Calculated properties

BiLiRbTl (space group R3m)
functional: HSE06
calculated bandgap energy: 0.46 eV

Ga₂Mo₂Ti (space group P4/mbm)
functional: r²SCAN
volume per atom: 15.3 A^3/atom

KBe3VF9 (space group P-6c2)
functional: r2SCAN+U
average atomic basin volume of potassium from Bader analysis: 20.7 Å3
average atomic basin volume of beryllium from Bader analysis: 1.3 Å3
average atomic basin volume of vanadium from Bader analysis: 10.5 Å3
average atomic basin volume of fluorine from Bader analysis: 15.6 Å3

Cr₂GaV₆ (space group C2/m)
functional: r²SCAN
relative change in magnetic moment per unit volumetric strain, (dM/M)/(dV/V): 5.51
bulk modulus (K): 122 GPa

AgBiBr4 (space group P2/m)
functional: r2SCAN+rVV10 shifted to the HSE06 gap
calculated absorption onset energy minus bandgap: 0.63 eV
optical absorption edge at 10 μm⁻¹ (direct transitions only): 3.77 eV
direct contribution to the absorption coefficient at 589 nm: 0.00 per μm
theoretical maximum power conversion efficiency of a 0.5 μm thick solar cell from direct absorption: 6.2 %

Au₆GaMg₅ (space group Immm)
functional: r²SCAN
elastic modulus c11: 150 GPa
elastic modulus c12: 87.8 GPa
elastic modulus c13: 47.7 GPa
elastic modulus c22: 111 GPa
elastic modulus c23: 89.1 GPa
elastic modulus c33: 150 GPa

HfFeGa5 (space group P4/mmm)
functional: r²SCAN
nearest-neighbour Fe–Ga distance: 2.43 Å
first-neighbor distance r(Ga–Ga): 2.62 Å
nearest-neighbour Hf–Ga distance: 2.88 Å

CuHg₂I₆Rb (space group P1)
functional: r2SCAN+rVV10
n(Rb 4p) per atom summed over filled states: 6.0
occupied Rb 4p band center relative to the valence band maximum: -10.85 eV
n(Cu 3d) per atom summed over filled states: 9.8
occupied Cu 3d band center relative to the valence band maximum: -0.97 eV
n(Hg 5d) per atom summed over filled states: 10
occupied Hg 5d band center relative to the valence band maximum: -6.93 eV

In₆MgPd₂ (space group C2/m)
functional: r²SCAN
mean Bader charge on magnesium atoms: 1.58 e
mean Bader charge on palladium atoms: -1.17 e
mean Bader charge on indium atoms: 0.13 e

KLiThSe3 (space group Cmcm)
functional: r2SCAN+rVV10
n(K 3p) per atom summed over filled states: 6.0
occupied K 3p band center relative to the valence band maximum: -12.79 eV
n(Th 6d) per atom summed over filled states: 2.3
n(Th 5f) per atom summed over filled states: 0.6
occupied Th 5f band center relative to the valence band maximum: -0.67 eV
n(Se 4p) per atom summed over filled states: 4.8

Ga₄YZr (space group Immm)
functional: r²SCAN
Drude plasma frequency: 3.81 eV
Fermi-surface rms average of vF: 5.90 ×10⁵ m/s
figure of merit ρ0λ: 21.2 ×10⁻¹⁶ Ω m²
ωp,min: 3.51 eV
largest intraband plasma frequency: 4.20 eV
resistivity scaling figure of merit ρλ for the best axis: 19.8 ×10⁻¹⁶ Ω m²

Cd₂O₈Pd₃ (space group R3̄m)
functional: r2SCAN shifted to the HSE06 gap
real part of the refractive index at 589 nm with the electric field perpendicular to c: 2.82
real part of the refractive index for E ∥ c at 589 nm: 2.65

BaCo₂Ge₂ (space group I4/mmm)
functional: r²SCAN
compression modulus: 58 GPa

Au2ScO4 (space group C2/c)
functional: r²SCAN
elastic modulus c11: 254 GPa
elastic modulus c12: 121 GPa
elastic modulus c13: 140 GPa
elastic modulus c22: 222 GPa
elastic modulus c23: 116 GPa
elastic modulus c33: 261 GPa

In₃Mg₁₂Sn (space group P4/mmm)
functional: r²SCAN
Drude plasma frequency: 6.84 eV
Fermi-surface rms average of vF: 10.2 ×10⁵ m/s
figure of merit ρ0λ: 11.2 ×10⁻¹⁶ Ω m²
ωp,min: 6.42 eV
largest intraband plasma frequency: 7.05 eV
resistivity scaling figure of merit ρλ for the best axis: 10.6 ×10⁻¹⁶ Ω m²

Br₆Cs₂Rh (space group Fm3̄m)
functional: r2SCAN+rVV10
volume per atom: 32.5 A^3/atom

CsBaUO4 (space group I4mm)
functional: r2SCAN+U shifted to the HSE06 gap
refractive index extrapolated to infinite wavelength: 1.93
ε∞: 3.71
refractive index at 589 nm: 1.96
long-wavelength birefringence: 0.094
refractive-index anisotropy at 589 nm: 0.098
Abbe number Vd: 36

CoMo₂Ti₃ (space group P4/mmm)
functional: r²SCAN
saturation magnetization: 0.028 T
spin polarization at the Fermi level: 2 %

B₅Cu₃Pd₉ (space group P6̄2m)
functional: r²SCAN
reflectivity for light of wavelength 450 nm: 49 %
reflectivity for light of wavelength 550 nm: 57 %
reflectivity for light of wavelength 633 nm: 58 %
reflectivity for light of wavelength 650 nm: 58 %

Ag₉Pd₂Pt (space group P4/mmm)
functional: r²SCAN
ρλ along the worst axis: 11.4 ×10⁻¹⁶ Ω m²

In₃MgSc₁₂ (space group P4/mmm)
functional: r²SCAN
ρλ along the worst axis: 32.1 ×10⁻¹⁶ Ω m²
charge-current spin polarization Pj: 28 %

Cs4Au2HBr (space group P2/m)
functional: r2SCAN+rVV10
mean Bader charge on cesium atoms: 0.79 e
mean Bader charge on gold atoms: -0.78 e
mean Bader charge on hydrogen atoms: -0.77 e
mean Bader charge on bromine atoms: -0.82 e

AlNd₃NiS₇ (space group P6₃)
functional: r²SCAN
compression modulus: 64 GPa

La3InB (space group Pm-3m)
functional: r²SCAN
average atomic basin volume of lanthanum from Bader analysis: 27.3 Å3
average atomic basin volume of indium from Bader analysis: 51.2 Å3
average atomic basin volume of boron from Bader analysis: 19.8 Å3